Task: estimate the HSE result for a Si dangling bond (backed by two N and one O) with P in place of the Si near the interface of SiO2 on Si3N4 (a-Si3N4 side of interface 2, d = 0.7 Å) (remark: one site in one model; this method missed its lab check).
Answer: isotropic P-31 hyperfine coupling of the atom with the most spin (charge state -1) 230.5 MHz

Task: estimate the HSE result for a Si dangling bond (backed by two Si and one O) with P in place of the Si near the interface of Al2O3 on Si(001) (0.6 Å beneath the top (001) surface of Si in contact with Al2O3, interface 1) (remark: one site in one model; this method missed its lab check).
Answer: isotropic P-31 hyperfine coupling of the atom with the most spin (charge state -1) 82.3 MHz